| Compound | Symmetry | Case | Theory | Remark | Result |
|---|---|---|---|---|---|
| the aqueous cleavage of the Si-O bond of Si(OSiH3)2Cl-OSiH3 (a cluster model of SiO2) by acid hydrolysis with H3O⁺ | - | 3 further explicit waters, etchant at 1 mol/L, an alternative to the lowest path found, associative path | r²SCAN-D4/SMD//B3LYP-D4 | this method missed its lab check; a structure keeps a stray imaginary mode; probably too high, as the hydronium must stay beside the bond | Δ‡G at 25 °C (greatest increase from the reactants or any preceding local minimum) 122.5 kJ/mol |
| amorphous In-Ga-Zn oxide (In:Ga:Zn = 1:1:4) | - | Zn atom (bonded to 4 O; 3.81 Å from the defect) at interstitial H (charge -1; as H on metal; nearest metals Ga at 1.6 Å, In at 2.2 Å, Zn at 2.5 Å, In at 3.4 Å and Ga at 3.5 Å) | LAK on r²SCAN geometries | such values missed their lab check; a learned potential made the glass; usually not the lowest form at this charge; includes a lasting rearrangement of the glass | nuclear quadrupole coupling constant C_Q of ⁶⁷Zn 14.3 MHz |
| a-Al2O3 (7.2 OH/nm²) | - | reaction O-[C4H12NSi]* + AlMe3 → O-AlMe2* + [C4H12NSi]Me (AlMe3 = trimethylaluminium) at a full inhibitor layer of bis(dimethylamino)dimethylsilane (bound by SiMe2(NMe2)2 + H* → SiC4H12N* + C2H7N; 1.8 per nm²), 1.11 nm² cell, gas at 10 Pa | transition-state theory on HSE06-D3(BJ)//r²SCAN+rVV10 | not checked against measurements; from a constrained structure, not a true saddle; one patch of a glass that a learned potential made; the slab has a lower form; with estimated vibrations | common logarithm of the forward reaction rate coefficient (per second, from the adsorbed state) at 250 °C -6.4 |
| CO on mono-Cl-terminated Ge(100)-(2×1), both dimer atoms carrying one Cl each | - | coverage 0.78 per nm², intact | ωB97M-V//r²SCAN+rVV10 | not checked against measurements | adsorption energy (negative if bound) -0.10 eV |
| gaseous TeH(OSiMe3) | - | name: hydrido(trimethylsiloxo)tellurium | ωB97X-D3(BJ) | - | zero-point energy 3.335 eV |
| splitting of surface-bound NH3 into surface-bound NH2 and H on the molybdenum (110) surface already carrying 1.7 cyclopentadienyl ligands per square nanometer | - | 1.75 nm² cell | harmonic transition-state theory on RPBE//rev-vdW-DF2 | any barrier to entering the layer is left out | log10 γ (reaction probability per gas-phase collision with the surface, no blocking by the layer, 300 °C) -7.4 |
| Al(C2H5)I2 adsorbed on the Al/Sc termination of Al3Sc(111) | - | - | detailed balance with unit sticking on optB88-vdW//rev-vdW-DF2 | the same calculation in rev-vdW-DF2 missed its lab check on binding energies; some starts fell apart, so it may be short-lived | log10 of the thermal desorption rate constant k_des in s⁻¹ at 200 °C -6.9; log10 of the thermal desorption rate constant k_des in s⁻¹ at 300 °C -2.6; log10 of the thermal desorption rate constant k_des in s⁻¹ at 400 °C 0.3 |
| δ-Ni2Si(100) slab in which one Si atom 3.5 Å below the Ni-terminated surface is replaced by As | - | axes b < a < c | rev-vdW-DF2 | - | vertical offset of As above the highest atoms of the clean substrate -3.36 angstrom; As displacement from the ideal lattice site 0.17 angstrom; As–Ni NN distance 2.29 angstrom; As Bader charge -0.07 e; largest atomic displacement in the host lattice 0.25 angstrom |
| H3O⁺-assisted Si–O cleavage by aqueous HF in SiF3-OGe(OH)3 (a cluster model of oxidized SiGe) | - | 3 further explicit waters, etchant at 1 mol/L, its parts already together, associative path | LC-ωPBE-D3(BJ)/SMD//B3LYP-D4 | this method missed its lab check | relative Gibbs energy of TS4 (Si-O bond breaking, 25 °C, separated reactants set to zero) 33.9 kJ/mol; product-complex free energy at 25 °C, referenced to the free reactants 23.1 kJ/mol |
| C at a subsurface interstitial site of Ru(0001) | - | 1.7 C atoms/nm², most stable site up to 2.15 Å deep | rev-vdW-DF2 | - | vertical offset of C above the highest atoms of the clean substrate -0.70 angstrom; C–Ru NN distance 1.96 angstrom; C Bader charge -0.76 e |
| M-phase (P21/c) HfO2 (111) film with 3 layers of metal ions and vacuum on both sides | - | with 4 H2O taken up on each face per 49 Å² cell | r²SCAN+rVV10 | not checked against measurements | layer-averaged bond length for cation layer 1 (layer 1 outermost, both faces averaged) 2.127 angstrom; layer-averaged bond length for cation layer 2 (layer 1 outermost, both faces averaged) 2.120 angstrom |
| wurtzite Ga0.75Sc0.25N with In on 2.08% of the cation sites | - | stress-free, one quasi-random Ga35Sc12InN48 cell, single domain | r2SCAN meta-GGA | not checked against measurements | C11 296 GPa; C12 136 GPa; C13 116 GPa; C33 268 GPa; C44 80 GPa |
| GaN:Zn,Nb (4.17 and 2.08 cat%, respectively), layered hexagonal structure with the layers fixed flat | - | stress-free, one quasi-random Ga45Zn2NbN48 cell | DFT (PBEsol) | not checked against measurements | lattice parameter a 3.313 angstrom; c lattice parameter 4.738 angstrom |
| amorphous SiOCN with 11% H (modelled as Si40O40N18C10H14) | - | one Ne atom | r²SCAN+rVV10 | not checked against measurements; the glass is a bond-switching model; in some cells the top is approximate, as no saddle converged | 5-cell median of the bottleneck energy on the easiest permeation path through the glass, relative to the permeant in vacuum 0.28 eV; ZPVE-corrected permeation energy barrier (top of the easiest percolation path through the glass, free gas taken as zero, median over 5 cells) 0.31 eV; median diffusion activation energy ED (5 cells, maximum along the most favourable pathway through the glass, measured from the most stable site) 0.43 eV; migration energy Em including zero-point energy (highest point of the easiest path across the glass, relative to the most stable site, 5-cell median) 0.44 eV |
| isolated neutral K–Ga atom pair | - | lowest electronic state found, head-on collision, by centre-of-mass energy | scalar-relativistic MP2 | not checked against measurements | apsis of the collision at 1 eV 2.277 angstrom; apsis of the collision at 3 eV 1.987 angstrom; apsis of the collision at 10 eV 1.617 angstrom; apsis of the collision at 30 eV 1.302 angstrom; apsis of the collision at 100 eV 0.990 angstrom; apsis of the collision at 300 eV 0.731 angstrom |
| 4H-CSi | P63mc | Li-on-C substitution (Li_C), 4H polytype, quasi-cubic (k) C site, charge +3, Li relaxed off the site, like an interstitial beside a vacancy, no free-carrier scattering, averaged over directions | r²SCAN + T-matrix and Boltzmann transport | this method missed its lab check on dopants that give free carriers; the defect's scattering is probably a little low | lattice thermal conductivity at 300 K for a defect concentration of 1 × 10¹⁷ cm⁻³ 426 W/m-K; lattice thermal conductivity (LTC) with 1 × 10^18 defects/cm^3 at T = 300 K 409 W/m-K; κ_lat(300 K) at a defect concentration of 1×10¹⁹ cm⁻³ 323 W/m-K; 300 K lattice thermal conductivity at a defect density of 1E20 cm-3 167 W/m-K |
| hydrogen interstitial (H_i) in a-In-Ga-Zn-O with In:Ga:Zn = 3:1:2 | - | - | HISS | a learned potential made the glass; not checked against measurements; some of its traps are shallow in r2SCAN, and may ionise in a larger cell | SD over samples of the (+1/-1) charge-transition level between the most stable sites of each charge 0.14 eV |
| coincidence interface of Ir(111) with O-terminated α-quartz SiO2(0001) | - | matched at 13:4 surface cells, rotated by 13.9°, SiO2 strained by -0.4% and -0.4% | RPBE | not checked against measurements; an idealized interface; the partner has distorted; the bare oxygen-rich face may have a lower form | work of separation between the interfacial Ir layer and the rest of the Ir 4.39 J/m² |
| amorphous Al3O3N network | - | reaction Al-O + H2O → Al-OH + H-O of one molecule with one Al-O bond, at one 1.85 Å bond picked for a low transition state, with the attacked Al bonded to 4 O and 1 N, and the leaving O to 3 Al at angles of 132° and 139° to the bond | r²SCAN+rVV10 | not checked against measurements; a learned potential made the glass; other bonds change too; the search is unsure in glasses with a metal | relative energy ΔE of the reactant complex (free gas + empty glass = 0) -0.17 eV |
| amorphous Ga2O3 | - | O atom (bonded to 3 Ga; 2.24 Å from the defect) at an O vacancy holding one H (charge +1; as H on metal; the missing O was bonded to 4 Ga; nearest metals Ga at 1.8 Å, Ga at 2.1 Å, Ga at 2.2 Å, Ga at 2.3 Å and Ga at 3.4 Å) | LAK on r²SCAN geometries | such values missed their lab check; a learned potential made the glass | ¹⁷O quadrupolar coupling constant C_Q 5.30 MHz |
| barium-doped HfO2, antipolar orthorhombic phase (Pbca), 3.12% of cation sites doped, 1.56% of oxygen sites vacant as compensation | - | clamped to the polar phase's (111) plane at -2% biaxial strain, in its own lowest orientation, one quasi-random Hf31BaO63 cell | HSE06 on r²SCAN+rVV10 geometries | not checked against measurements | HOMO energy relative to the polar Pca2_1 film, anion-aligned -0.08 eV; lowest unoccupied level relative to that of the polar Pca21 film, aligned at the anions 0.19 eV |
| vapor-phase conversion of BCl3 and Al(C2H5)3 into BCl2CH2CH3 and Al(C2H5)2Cl by exchange of ligands | - | - | transition-state theory with Eckart tunneling on PW6B95-D3(BJ)//ωB97X-D3(BJ) | not checked against measurements; overstated, as the saddle lies below the reactants | base-10 logarithm of the limiting high-pressure rate constant k∞ in cm³ molecule⁻¹ s⁻¹ at 100 °C -14.9; base-10 logarithm of the limiting high-pressure rate constant k∞ in cm³ molecule⁻¹ s⁻¹ at 200 °C -14.9; base-10 logarithm of the limiting high-pressure rate constant k∞ in cm³ molecule⁻¹ s⁻¹ at 300 °C -14.9; base-10 logarithm of the limiting high-pressure rate constant k∞ in cm³ molecule⁻¹ s⁻¹ at 400 °C -14.9 |
| Ru(EtCp)2 adsorbed on β-Si3N4(0001) with 6.0 OH and 6.0 NH per nm² | - | coverage 0.67 per nm², intact | r²SCAN+rVV10 | not checked against measurements; the surface is metastable, as it has a lower form | adsorption energy (negative if bound) -0.85 eV |
| a free-standing (101) film of 6 cation layers cut from tetragonal (P42/nmc) HfO2 | - | indexed on a 3.6 × 3.6 × 5.2 Å cell, bare, doped with 2 Dy for Hf and 1 O vacancy per 45 Å² cell, dopants in the second cation layer | r²SCAN+rVV10 | not checked against measurements; the doped film is only metastable; the k-mesh can miss a band edge; 4f levels left out | ionization energy (IE) on the side nearer the dopant atoms 6.02 eV; IP (far surface) 7.16 eV; χ (dopant-side surface) 1.86 eV; electron affinity χ on the far side of the film 2.99 eV; theoretical energy band gap (counting any surface states) 4.16 eV |
| Co | P63/mmc | (0001) cleavage through a layer of interstitial H, 38.25 H per nm² or 2 per primitive cell of the plane, neutral cell, cut between atomic planes 1.98 Å apart | DFT (PBEsol) | - | decohesion stress at 0.25 Å opening without atomic relaxation 28.4 GPa; decohesion stress at 0.45 Å opening without atomic relaxation 33.4 GPa; decohesion stress at 0.65 Å opening without atomic relaxation 31.1 GPa; decohesion stress at 0.9 Å opening without atomic relaxation 24.1 GPa; decohesion stress at 1.4 Å opening without atomic relaxation 10.0 GPa; decohesion stress at 2.2 Å opening without atomic relaxation 2.08 GPa |
| ethanethiol adsorbed on clean AlN(10-10) | - | coverage 1.08 per nm², intact | RPBE-D3//r²SCAN+rVV10 | not checked against measurements; at best metastable, as a reacted form is lower in r2SCAN+rVV10 | adsorption energy (negative if bound) -1.36 eV |
| amorphous ternary oxide containing indium and zinc in a mole ratio of 2 to 1 | - | O atom (bonded to 3 In and 1 Zn; 3.58 Å from the defect) at an O vacancy holding one H (charge +1; as H on metal; the missing O was bonded to 3 In; nearest metals In at 1.8 Å, In at 2.1 Å, In at 3.5 Å, In at 3.6 Å and In at 3.6 Å) | r2SCAN meta-GGA | such values missed their lab check; a learned potential made the glass; includes a lasting rearrangement of the glass | ¹⁷O quadrupolar coupling constant C_Q 4.88 MHz; asymmetry ηQ of the quadrupole coupling tensor 0.54 |
| H loss from adsorbed Mo(NH2)(PF3)3 to give Mo(NH)(PF3)3* and H* on β-Mo2N(001) with Mo/N termination | - | - | rev-vdW-DF2 | this method puts whole depositions too far uphill | surface reaction energy ΔE, each adsorbate in its own cell 0.35 eV |
| the gas-phase dissociative electron attachment e⁻ + GeS → Ge⁻ + S | - | - | r²SCAN-D4//ωB97X-D3(BJ) | not checked against measurements | Eth (thermochemical, 0 K) 4.26 eV |
| Pca2₁ ZrO2 with La on 6.25% and Mo on 3.12% of the cation sites | - | stress-free, one quasi-random Zr29La2MoO64 cell | HSE06 hybrid DFT | - | ⟨ε^S⟩, static relative permittivity 27.8; ε11^S (static, a = long axis) 22.6; εb at fixed strain (static) 30.3; clamped static relative permittivity along the polar axis c 30.6 |
| M-phase (P21/c) Hf0.5Zr0.5O2 (001) film with 8 layers of metal ions and vacuum on both sides | - | Hf and Zr in alternate planes, bare | one-shot HSE06 on r²SCAN+rVV10 orbitals and geometries | not checked against measurements; the k-mesh can miss a band edge | ionisation potential referenced to the higher of the two faces' vacuum levels 8.07 eV; ionization energy (IE) on the side with the lower vacuum energy 7.90 eV; electron affinity of the surface with the higher vacuum level 3.06 eV; electron affinity χ at the face with the lower vacuum level 2.89 eV; theoretical energy band gap (counting any surface states) 5.01 eV |
| Pt(111) with its terrace covered by 3.7 Cl per nm² | - | etch step *PtCl2 + *Cl → PtCl3(g) (the Pt is an adatom, and takes Cl from the terrace), 1.07 nm² cell | rev-vdW-DF2//r²SCAN+rVV10 | not checked against measurements; its electronic state is in doubt | reaction energy to the adsorbed products, before desorption -0.14 eV; ΔEr to the lowest-energy adsorbed product found -0.21 eV |